Calculated properties

Formula	Case	Method	Remark	NQCC C_Q for ¹⁷O [MHz]	EFG asymmetry parameter η
low-density a-InGaZnO$_{4}$ (ρ = 4.75 g/cm³)	O atom (bonded to 2 In and 1 Ga; 3.45 Å from the defect) at an O vacancy (charge +2; the missing O was bonded to 3 In; nearest metals In at 2.2 Å, In at 2.3 Å, In at 2.6 Å, Ga at 3.3 Å and Zn at 3.7 Å)	DFT-r2SCAN	such values missed their lab check; a learned potential made the glass; includes a lasting rearrangement of the glass	4.01	0.62